First-principles data

Compound  Symmetry  Theory  Conduction-band effective mass [m_e]
CdSnBr₆  R-3  BEEF-vdW  0.36